Computed values

At the transition-state theory on HSE06-D3(BJ)//r2SCAN+rVV10 level, the ligand transfer F* + AlCl(CH3)2 → CH3* + AlFCl(CH3), which hands CH3 to the added Hf atom (originally bonded to 6 F) on HfF4(100) surface with one added formula unit of HfF4 (1.52 nm^2 surface supercell) (remark: r2SCAN+rVV10 missed its lab check on barriers; a higher saddle may lie on the way; the barrier may be largely the molecule's release from another site; the products lie above the transition state) shows a log10(k/s⁻¹) from the adsorbed state at 150 °C of -0.8, a log10(k/s⁻¹) from the adsorbed state at 250 °C of 1.5 and a log10(k/s⁻¹) from the adsorbed state at 350 °C of 3.1. At the transition-state theory on HSE06-D3(BJ)//r2SCAN+rVV10 with a CCSD(T) cluster correction level, the reaction Si2H6(g) → SiH3* + SiH3* (dissociative adsorption) at the two atoms of one dimer (bare Si and bare Si) on otherwise H-terminated Si(001)-(2×1) (periodic surface cell, 2.36 nm²) (remark: r2SCAN+rVV10 missed its lab check on barriers) shows a log10(k/s⁻¹) from the adsorbed state at 800 °C of 9.7 and a log10(k/s⁻¹) from the adsorbed state at 1000 °C of 10.2.